DFT results

formula & case & functional & remark & electric quadrupole coupling constant C_Q of the O-17 nucleus [MHz] \\
\hline
amorphous InGaZnO$_4$ generated with a cooling rate of 270 K/ps & O atom (bonded to 1 In, 1 Ga and 1 Zn; 2.75 Å from the defect) at interstitial H (charge -1; as H on metal; nearest metals Ga at 1.6 Å, Ga at 2.2 Å, In at 2.2 Å, Ga at 2.8 Å and Zn at 3.0 Å) & LAK on r²SCAN geometries & such values missed their lab check; a learned potential made the glass; usually not the lowest form at this charge; the sign means little, as η is near 1 & 4.52 \\
amorphous oxide of In and Ga in the atomic ratio 1:1 & O atom (bonded to 1 In and 2 Ga; to 2 In and 2 Ga without the defect; 2.83 Å from the defect) at an O vacancy (charge 0; the missing O was bonded to 2 In and 1 Ga; nearest metals Ga at 1.5 Å, In at 1.7 Å, In at 2.7 Å, Ga at 3.1 Å and Ga at 3.2 Å) & LAK on r²SCAN geometries & such values missed their lab check; a learned potential made the glass & 4.16 \\